First-principles data

* ScAl3Te6 in No. 146: DFT (PBEsol) compression modulus 41 GPa